With DFT (PBEsol), we obtain for NaCl-type AlAs a crystallographic density Dx of 4.669 g/cm^3, a mean nearest-neighbor separation of 2.627 Å, a unit-cell edge length a of 5.253 Å and a closest interatomic contact involving aluminum of 2.627 Å. Experiment gives AlAs (zincblende, F-43m) a density of 3.7 g/cm³ (298 K). Calculations on rhombohedral In2PSb (R-3m, no. 166) with DFT (PBEsol) (remark: without LO-TO splitting) yield an ω_max(Γ) of 184 cm^-1. With mBJ, we obtain for MgZnGe2O6 (R3) (-2.4% uniaxial strain along [11-20]) an electron band mass of 0.38 m_0. Calculations on monoclinic Al3GaIn2N6 (Cm, no. 8) (-1.5% isotropic strain within the (001) plane) with PET-OMat-S (machine-learned potential) yield a cell volume per atom of 12.2 Å3/atom. Calculations on Ga3InAs3Sb (Cm) with HSE06 hybrid DFT yield a theoretical electronic band gap of 0.74 eV. Calculations on MgTe (F-43m) with DFT-LDA yield an E_form of -0.84 eV per atom. Experiment gives MgTe (phase not stated) a formation enthalpy of -1.08 eV/atom (298 K). With revPBE, we obtain for tetragonal AlLi (P4/mmm, no. 123) a cell volume per atom of 16.1 Å3/atom. Calculations on orthorhombic Zn4Te2SSe (Amm2, no. 38) (P = 6 GPa) with DFT (PBEsol) yield a hole effective mass mh* harmonically averaged over directions of 0.225 m_0. Calculations on a two-dimensional (2D) nanosheet of MoS2 with DFT (PBEsol) yield a unit-cell edge length a of 3.140 Å, a mean nearest-neighbor separation of 2.391 Å, a thickness between the outermost atoms of 3.118 Å, a shortest bond length from S to its first coordination sphere of 2.391 Å and a largest S–ligand distance in the first coordination shell of 2.391 Å. Calculations on anti-NiAs-type NbN (input structure in space group P63/mmc) with DFT-LDA (remark: doubtful: it includes the strain energy of another functional's geometry) yield an E_form of -1.56 eV per atom. In the lab, NbN (phase not stated) shows a formation enthalpy of -236.4 kJ/mol (298.15 K). With SevenNet-0+D3(BJ) (machine-learned potential), we obtain for hexagonal GaInY2O6 (P-6m2, no. 187) an arithmetic mean of the Voigt and Reuss shear moduli of 56.34 GPa, a Young's modulus (Voigt–Reuss–Hill average) of 150.8 GPa, a C11 of 224.6 GPa, a C12 of 127.5 GPa, a C13 of 123.4 GPa and a C33 of 207.4 GPa. With SevenNet-l3i5 (machine-learned potential), we obtain for rhombohedral Fe4GeSi3 (R3, no. 146) an E_form of -0.43 eV per atom. With DFT (PBEsol), we obtain for orthorhombic perovskite TiBaO3 (remark: doubtful: it includes the strain energy of another functional's geometry) a ΔE relative to P4mm of -0.77 meV/atom. Calculations on BiSbTe3 (R3m) with SevenNet-l3i5+D3(BJ) (machine-learned potential) yield a cell volume per atom of 32.5 Å3/atom. Calculations on monoclinic CrTiK6O7 (Pc, no. 7) with PBE+U yield an E_form of -2.25 eV per atom. Calculations on trigonal Cd2MgO3 (P3m1, no. 156) with RPBE (remark: doubtful: it includes the strain energy of another functional's geometry) yield an E_form of -1.38 eV per atom. With PBE+D3, we obtain for rhombohedral Ga2In2Sb3P (R3m, no. 160) (+1% isotropic strain within the (0001) plane) a cell volume per atom of 30.9 Å3/atom. Calculations on Au2In3Sn (R3m) with r2SCAN meta-GGA yield a unit-cell edge length a of 4.674 Å, a unit-cell parameter c of 22.84 Å, a crystallographic density Dx of 9.879 g/cm^3 and a mean nearest-neighbor separation of 2.842 Å. Calculations on zincblende GaSb with DFT (PBE) (remark: doubtful: the gap is so narrow that the bands may be crossed or inverted) yield a theoretical lowest direct band-gap energy E_dir of 0.051 eV. Measurements on it find a band gap of 0.72 eV (sphalerite). With DFT (PBEsol), we obtain for rhombohedral AlGaIn2O6 (R3, no. 146) (+1% isotropic strain within the (11-20) plane) a strain-induced change in total energy of 1.882 meV/atom and an average in-plane normal stress (+ tensile, − compressive) of 3.014 GPa. With DFT (PBEsol), we obtain for tetragonal NbH (I4/mmm, no. 139) (+0.75% isotropic strain within the (001) plane) (remark: without LO-TO splitting) an ω_max(Γ) of 1738 cm^-1. Calculations on hexagonal SiS2 (P6222, no. 180) with r2SCAN meta-GGA yield a hole effective mass mh* harmonically averaged over directions of 0.960 m_0. With PW91, we obtain for orthorhombic InLi2 (Cmcm, no. 63) a bulk modulus B0 of 29 GPa. With DFT (PBE), we obtain for wurtzite GaN (P63mc, no. 186) a minimum optical phonon frequency ω_min at the Γ point (imaginary modes negative) of 137.4 cm^-1, a relative permittivity εr (electronic contribution, averaged over directions) of 5.980 and a static refractive index n(0) averaged over directions of 2.445. As measured, it has an electronic permittivity of 5.47 and a refractive index of 2.5 (298 K).